Simulation summary

* orthorhombic Hf0.5Zr0.5O2 between TiN(111) electrodes with 5.6 more O per nm², Zr atom (bonded to 5 O at 2.01 to 2.19 Å; 2.1 Å from the defect's centre; 3.0 Å into the orthorhombic Hf0.5Zr0.5O2 from the electrode's outer plane that the polarization points away from) at an O vacancy (4.0 Å into the orthorhombic Hf0.5Zr0.5O2 from the electrode's outer plane that the polarization points away from) in a stack: r²SCAN ΔSCF (remark: atoms' shifts narrowly missed their lab check; one small model of the interface; the oxide has a head-to-head domain wall; without the defect, a final state screened by an electron from the metal, up to 1 eV under the poorly screened one; a final state screened by an electron from the metal, up to 1 eV under the poorly screened one) Zr 3d core-level shift relative to the same atom in the defect-free structure -0.59 eV
* gallium vacancy near the interface of Si3N4 with the two polar faces of Al0.25Ga0.75N, site in Al0.25Ga0.75N, distance to interface 1 = 3.2 Å, Al0.25Ga0.75N(0001) metal face next to Si3N4: r2SCAN (remark: one site in one model; a metastable level in HSE06; the defect moves or rebonds away from this site; includes a wider rearrangement of the stack; a broken-symmetry spin state; the same calculation in HSE06 missed its lab check) (+2/+1) charge transition level above the VBM of Al0.25Ga0.75N 0.41 eV
* the reaction Rh(MeCp)(chd)* → Rh(chd)* + (MeCp)* on Rh(111) precovered with 1.3 (MeCp) per nm², 1.57 nm² cell, chd: 1,3-cyclohexadiene: harmonic transition-state theory on RPBE//rev-vdW-DF2 (remark: any barrier to entering the layer is left out; the saddle is mainly another motion than the bond's breaking; may be too fast, as any rise to the separated fragments isn't counted) log10 of the unblocked reaction probability per gas-surface encounter at 300 °C (no blocking by the layer) -21.3
* single adatom of Ti on a one-layer-thick WS2 sheet: rev-vdW-DF2 (remark: the same calculation in r2SCAN+rVV10 missed its lab check on barriers; a closer site of lower spin may have been missed; the adatom is metastable, as it's lower once it enters or rearranges the surface; it may sink or react before it hops) minimum activation energy for surface diffusion by hopping 0.567 eV
* hafnium silicate [I41/amd], P–vacancy defect pair (PSi–VSi), charge 0, C1 symmetry, local vibrational mode: the highest of 2, mainly a stretch of O-O: RPBE at r²SCAN's lattice (remark: its lab check passed, but had no case like this; may lie within the host's longitudinal optical band) ω_harm 1134 cm-1
* β-Si3N4(0001) with surface densities of 6.0 nm⁻² for OH and 6.0 nm⁻² for NH, band of the bend of NH bonded to two Si (the higher in wavenumber of 2 such; one mode per cell) at the reacting site before the step O-H* + SiMe3(NMe2) → O-SiMe3* + HNMe2, supercell cross-section 1.5 nm²: rev-vdW-DF2 (remark: such values missed their lab check in r2SCAN+rVV10) harmonic vibrational wavenumber ν̃ 1167 cm-1
* quartz-type germanium dioxide, N–P defect pair (NO–PGe), charge 0, C1 symmetry, local vibrational mode: the highest of 7, shared by the defect's P and N: HSE06 at r²SCAN's lattice (remark: its lab check passed, but had no case like this) ω_harm 1285 cm-1
* Ge_2O≡Ge dangling bond near the Ge(001)/GeO2 interface, 0.9 Å into the Ge from interface 1, total charge 0, reaction: Ge-H + NH3 → Ge-NH2 + H2: r²SCAN+rVV10 (remark: one path at one site in one model; the bonds that change differ from those named; an end point may not be fully relaxed; may include a change elsewhere in the stack; more than one step, with one saddle converged; the path dips below its start; not checked against measurements) forward barrier height 1.38 eV